DFT results

ordered SrIn₀.₂Ga₀.₈ (space group P4/mmm)
functional: DFT-r2SCAN
density of electronic states at εF: 0.22 per eV per atom

Sr₃Rh₄Sb₄ (space group I4̄3m), 121Sb Mössbauer spectroscopy
functional: DFT-r2SCAN
δ(Sb) relative to InSb: 1.55 mm/s
Sb quadrupole coupling constant: 6.61 mm/s
principal component of the electric field gradient at the antimony site: -15.1 ×10²¹ V/m²
ηQ(Sb): 0.00

K₂TlScCl₆ (space group R3)
functional: r2SCAN with spin–orbit coupling
magnitude of the valence-band spin splitting: 0.00 meV
CB spin splitting: 17 meV
linear spin-splitting coefficient of the conduction band: 0.19 eV Å

LaFe₂Br₈ (space group Cm)
functional: r2SCAN+U+rVV10
electron mass parallel to the c-axis: 11 m₀
me* along b: 14 m₀